DFT results

GGA-PBEsol predicts that layered hexagonal phase of GaN containing strontium at 16.7% and germanium at 16.7% of the cation sites, constrained to stay flat (no applied stress, one SQS realization with cell contents Ga32Sr8Ge8N48) (remark: not checked against measurements) has an E − Ewz of 405.4 meV per formula unit.

GGA-PBEsol gives zinc blende AlN with B on 4.17% of the cation sites and Lu on 4.17% of the cation sites (stress-free, one quasi-random Al44B2Lu2N48 cell) (remark: not checked against measurements) an E − Ewz of 50.3 meV per formula unit.

r2SCAN+rVV10 predicts that layered hexagonal (held flat) Al0.67Sc0.33N with As on 4.17% of the anion sites (no applied stress, one SQS realization with cell contents Al32Sc16N46As2) (remark: not checked against measurements) has an E − Ewz of 148.3 meV per formula unit.

GGA-PBEsol gives halite-type AlN with yttrium replacing 16.7% of the host cations (no applied stress, one SQS realization with cell contents Al40Y8N48) (remark: the same calculation in r2SCAN+rVV10 missed its lab check) an E − Ewz of 231.2 meV per formula unit.

DFT-LDA gives layered hexagonal (held flat) Zn0.67Mg0.33O with Ca on 8.33% of the cation sites (stress-free, one quasi-random Zn28Mg16Ca4O48 cell) (remark: not checked against measurements) an E − Ewz of 33.4 meV per formula unit.

r²SCAN predicts that layered hexagonal phase of AlN containing gallium at 12.5% and gadolinium at 12.5% of the cation sites, constrained to stay flat (no applied stress, one SQS realization with cell contents Al36Ga6Gd6N48) (remark: not checked against measurements) has an E − Ewz of 275.1 meV per formula unit.

r2SCAN+rVV10 gives layered hexagonal (held flat) ZnO with Se on 8.33% of the anion sites (fully relaxed Zn48O44Se4 supercell) (remark: not checked against measurements) an E − Ewz of 173.7 meV per formula unit.

r²SCAN gives (Li, Ga)-codoped ZnO in the rocksalt structure (16.7% and 16.7% of cation sites, respectively) (no applied stress, one SQS realization with cell contents Zn32Li8Ga8O48) (remark: the same calculation in r2SCAN+rVV10 missed its lab check) an E − Ewz of 91.3 meV per formula unit.

r2SCAN+rVV10 predicts that layered hexagonal phase of ZnO containing lithium at 4.17% and scandium at 4.17% of the cation sites, constrained to stay flat (no applied stress, one SQS realization with cell contents Zn44Li2Sc2O48) (remark: not checked against measurements) has an E − Ewz of 79.9 meV per formula unit.

r²SCAN gives Ca-substituted Zn0.67Mg0.33O in the layered hexagonal phase, kept flat, with Ca at 4.17% cation-site occupancy (no applied stress, one SQS realization with cell contents Zn30Mg16Ca2O48) (remark: not checked against measurements) an E − Ewz of 48.3 meV per formula unit.

r²SCAN gives (Be, Ge)-codoped AlN in the rocksalt structure (8.33% and 8.33% of cation sites, respectively) (no applied stress, one SQS realization with cell contents Al40Be4Ge4N48) (remark: the same calculation in r2SCAN+rVV10 missed its lab check) an E − Ewz of 428.5 meV per formula unit.

HSE06 on r2SCAN+rVV10 geometries predicts that magnesium and hafnium co-doped zinc blende AlN, 25 at.% Mg and 25 at.% Hf on the cation sublattice (no applied stress, one SQS realization with cell contents Al24Mg12Hf12N48) (remark: not checked against measurements) has an E − Ewz of 39.1 meV per formula unit.